First-principles data

1. ceria (CeO2) (Fm-3m), C on O's site: HSE06 (remark: this charge state isn't settled) distance from the C atom to its nearest neighbour, O (charge +6) 1.28 Å, displacement of the C atom from the lattice site (charge +6) 1.35 Å, distance from the C atom to its nearest neighbour, O (charge +1) 1.29 Å, displacement of the C atom from the lattice site (charge +1) 0.46 Å, distance from the C atom to its nearest neighbour, Ce (charge -2) 2.30 Å, displacement of the C atom from the lattice site (charge -2) 0.00 Å